[transition-state theory on rev-vdW-DF2//r2SCAN+rVV10] bare W(110), reaction HfCp2Me2 → Hf(C5H5)2Me* + Me* (HfCp2Me2 = bis(cyclopentadienyl)dimethylhafnium) at a full inhibitor layer of bis(dimethylamino)dimethylsilane (bound by SiMe2(NMe2)2 → SiC4H12N* + C2H6N*; 1.3 per nm²), less one molecule per cell,, 1.48 nm² cell, gas at 10 Pa (remark: not checked against measurements; with estimated vibrations): log10 of the forward rate per site in s⁻¹, ignoring the reverse reaction (250 °C) = 4.1
[transition-state theory on rev-vdW-DF2//r2SCAN+rVV10] clean TiN(100) surface, reaction [C3H7Cl2Si]* + MoCl5 → Cl* + [C3H7Cl2Si]MoCl4* at a full inhibitor layer of trichloro(propyl)silane (bound by Si(nPr)Cl3 → SiC3H7Cl2* + Cl*; 1.7 per nm²), 1.78 nm² cell, gas at 10 Pa (remark: not checked against measurements; from a constrained structure, not a true saddle; the top lies beyond the product, and no barrier on the way was located; with estimated vibrations): log10 of the forward rate per site in s⁻¹, ignoring the reverse reaction (400 °C) = 4.1
[transition-state theory on rev-vdW-DF2//r2SCAN+rVV10] bare (0001) face of cobalt, reaction MoCl5 → MoCl4* + Cl* at a full inhibitor layer of 3-hexyne (bound by hexyne → C6H9* + ½ H2; 3.4 per nm²), less one molecule per cell,, 1.47 nm² cell, gas at 10 Pa (remark: not checked against measurements; no saddle was found; the products lie above the transition state; with estimated vibrations): log10 of the forward rate per site in s⁻¹, ignoring the reverse reaction (400 °C) = 4.1
[transition-state theory on ωB97M-V//r2SCAN+rVV10] methylated amorphous SiO2 with 2.8 Si-CH3/nm² and 1.4 OH/nm² (model of SiOCH), reaction O-H* + IiPr → O* and (IiPr·H)* (IiPr = 1,3-diisopropylimidazol-2-ylidene), 1.45 nm² cell, gas at 10 Pa (remark: r2SCAN+rVV10 missed its lab check on sticking probabilities; no saddle was found; one patch of a glass that a learned potential made; the slab may have a lower form): log10 of the forward rate per site in s⁻¹, ignoring the reverse reaction (250 °C) = 4.3
[transition-state theory on rev-vdW-DF2//r2SCAN+rVV10] amorphous Si3N4 with 4.3 F and 4.3 NH per nm², reaction MoF6 → MoF5* + F* (opening one of the surface's Si-N bonds), 1.16 nm² cell, gas at 10 Pa (remark: this method missed its lab check on sticking probabilities; a higher saddle may lie on the way; its edge-sharing tetrahedra may be unusually reactive; no saddle was found; one patch of a glass that a learned potential made; the slab has a lower form): log10 of the forward rate per site in s⁻¹, ignoring the reverse reaction (250 °C) = 4.2
[transition-state theory on rev-vdW-DF2//r2SCAN+rVV10] amorphous MoO3 with 4.1 OH per nm² (a model of molybdenum's native oxide), reaction aniline → C6H7N(H)* (in which the surface's O-H bond parts, with what it took from the surface in brackets), 1.46 nm² cell, gas at 10 Pa (remark: this method missed its lab check on sticking probabilities; an electron probably moves on adsorption; no saddle was found; one patch of a glass that a learned potential made; the adsorbed molecule is an ion): log10 of the forward rate per site in s⁻¹, ignoring the reverse reaction (250 °C) = 4.4
[transition-state theory on optB88-vdW//r2SCAN+rVV10] bare (111) face of copper, reaction Hf(MeCp)2Me(OMe) → Hf(MeCp)2(OMe)* + Me* (Hf(MeCp)2Me(OMe) = methoxo(methyl)bis(methylcyclopentadienyl)hafnium) at a full inhibitor layer of pyridine (bound by pyridine → C5H4N* + ½ H2; 4.7 per nm²), less one molecule per cell,, 1.48 nm² cell, gas at 10 Pa (remark: not checked against measurements; no saddle was found; the products lie above the transition state; with estimated vibrations): log10 of the forward rate per site in s⁻¹, ignoring the reverse reaction (250 °C) = -5.6